First-principles data

| compound | functional | minimum Ru-Ru bond length between adsorbate and surface [Å] | nearest surface Ru distance from adsorbate C [Å] | nearest surface Ru distance from adsorbate H [Å] | carbon–hydrogen bond length in the adsorbate [Å] | largest C-C bond length inside the adsorbate [Å] | longest intra-adsorbate Ru-C bond length [Å] |
|---|---|---|---|---|---|---|---|
| adsorbed Ru(CH2CHCHCH) on Ru(10-11) | rev-vdW-DF2 | 2.42 | 2.04 | 1.89 | 1.19 | 1.46 | 2.15 |